Compound  Symmetry  Case  Functional  Remark  Result
tetragonal MgPdAu6  I4/mmm  (100) surface plane, t_film = 6.0 Å  r²SCAN  -  electron work function 4.83 eV
orthorhombic Nb6Mo5Ge  Immm  -  GGA-PBEsol  -  Debye temperature ΘD from the average sound velocity 381.3 K
tetragonal La2Ir3AgGa4  P-4m2  point defect La_Ga^{0} (site 2 of 3), 30-atom supercell, elemental reference states  r2SCAN+rVV10  -  ΔEf 0.77 eV
tetragonal Zr5MnSb2  I4/mcm  (100) surface plane, t_film = 11.0 Å  GGA-PBEsol  -  surface energy σ 1.28 J/m2
cristobalite-type GeO2  P4_12_12  point defect Ag_Ge, 1/8 substitution  HSE  doubtful: it includes the strain energy of another functional's geometry  substitutional energy 9.04 eV
rhombohedral YZrPSe  R3m  (11-20) surface plane, t_film = 7.5 Å  r²SCAN  -  electronic DOS in a window of about ±0.2 eV centered on the Fermi energy 0.530 states/eV per atom
orthorhombic Ba4BiI5  Immm  -  MACE-MPA-0 (machine-learned potential)  -  lowest zone-center optical phonon frequency (negative if imaginary) 19.28 cm⁻¹
β′-Mg9Si5  -  point defect Ag_Mg (4-fold site), 1/18 substitution  HSE  -  substitutional energy 0.56 eV
orthorhombic SrAgAl2Si  Imm2  -  r2SCAN+SOC  -  volume per atom 20.8 Å³ per atom
trigonal ZrNbCGe  P-3m1  -  GGA-PBEsol  -  lowest zone-center optical phonon frequency (negative if imaginary) 89.43 cm⁻¹
trigonal WMoS2SeTe  P3m1  point defect V_Te^{0} (site 2 of 2), 36 atoms/cell  CAM-B3LYP  -  computed largest Eg near the Fermi energy 2.470 eV; computed E_LUMO − E_HOMO 2.470 eV
orthorhombic In2PAs  Pmn2_1  (100) surface plane, t_film = 6.3 Å  r²SCAN  -  VBM depth below vacuum 5.26 eV
trigonal BeZn2SeTe2  P3m1  (11-20) surface plane, t_film = 10.2 Å  HSE  -  CBM depth below vacuum 3.18 eV
monoclinic In4TeS3  Pm  -  HSE  -  computed largest Eg near the Fermi energy 2.000 eV; computed E_LUMO − E_HOMO 2.000 eV
orthorhombic CaGeO3 perovskite  -  (001) surface plane, t_film = 10.5 Å  LDA  doubtful: it includes the strain energy of another functional's geometry  surface energy σ 1.50 J/m2
trigonal Ta4Nb5  P-3m1  -  PET-OMat-S (machine-learned potential)  -  ΔEf 0.00 eV per atom
cubic ScZrRuIr  F-43m  (110) surface plane, t_film = 9.1 Å  r²SCAN  -  surface energy σ 2.19 J/m2
Sc2SiSe  Cmcm  (001) surface, 5.6 Å film  LDA  -  electron work function 3.67 eV
tetragonal NbVB  I4/mmm  point defect v_B^{0}, 30-atom supercell, elemental reference states  HSE  doubtful: it includes the strain energy of another functional's geometry  ΔEf 3.68 eV
trigonal Hg2Zn2SeTe3  P3m1  point defect V_Hg^{0} (next to 1 Se and 3 Te), 32 atoms/cell  HSE  -  computed largest Eg near the Fermi energy 0.598 eV; computed E_LUMO − E_HOMO 0.000 eV
rhombohedral LaYS2  R-3m  -  PET-MAD-S 1.6 (machine-learned potential)  -  volume per atom 23.4 Å³ per atom
rhombohedral Li2ReO3  R-3c  -  HSE  -  electronic DOS in a window of about ±0.4 eV centered on the Fermi energy 0.003 states/eV per atom; maximum local spin moment 1.828 Bohr magnetons
K2UF6  P-62m  (10-10) surface, 22.7 Å film  HSE  -  magnetization M 0.22 μB per atom
trigonal Hf2NiCu3Ga2  P3m1  -  HSE  -  computed energy band gap 0.00 eV